(001)Si/SiO$_{2}$ structure (model no. 2), Si atom (bonded to 3 O at 1.61 to 1.65 Å and 1 Si at 2.56 Å; 1.3 Å from the defect's centre; 1.5 Å into the amorphous SiO2 from the interface) at an O vacancy (charge 0; 0.2 Å into the amorphous SiO2 from the interface) in a stack / r2SCAN ΔSCF on HSE06 geometries (remark: atoms' shifts narrowly missed their lab check; one small model of the interface; the frozen core made Si's shifts 12% too large in test molecules; includes this model's interface dipole) / core-level Si 2p binding-energy shift (relative to the mean line inside the Si without the defect) 2.98 eV
amorphous InGaZnO$_{4}$ with a low mass density of 5.53 g cm⁻³, 24 Zn atoms, defect-free, quenched sample 5 / HSE06 on r2SCAN geometries (remark: such values missed their lab check; a learned potential made the glass) / mean size of the quadrupole coupling C_Q of ⁶⁷Zn (over all) 25.4 MHz / mean size of the quadrupole coupling C_Q of ⁶⁷Zn (over the 16 bonded to 4 O) 24.0 MHz / mean size of the quadrupole coupling C_Q of ⁶⁷Zn (over the 6 bonded to 5 O) 22.9 MHz
amorphous-phase AlN, one N2 molecule, at one cell's lowest site, centred 2.49 Å from the nearest atom of the undisturbed glass, closest contact N to Al 2.07 Å, at rest / r2SCAN+rVV10 (remark: a learned potential made the glass; for the intact gas, which may also react with the glass; the gas is partly an ion, which semilocal DFT favours) / harmonic wavenumber of the guest with the glass held still (highest mode) 2320 cm-1 / harmonic wavenumber of the guest with the glass held still (2nd highest mode) 340 cm-1 / harmonic wavenumber of the guest with the glass held still (3rd highest mode) 290 cm-1 / harmonic wavenumber of the guest with the glass held still (4th highest mode) 250 cm-1 / harmonic wavenumber of the guest with the glass held still (5th highest mode) 230 cm-1 / harmonic wavenumber of the guest with the glass held still (6th highest mode) 160 cm-1
Cl-covered Si(001)-2×1 with rebonded SB steps, reaction H2(g) + Cl* → H* + HCl(g) (exchange with a surface group; the two bonds swap partners) at a surface Si atom that is rebonded to a step, 4.73 nm² cell / RPBE//r2SCAN+rVV10 (remark: not checked against measurements; includes a rearrangement after desorption) / desorption energy of the gaseous product -0.69 eV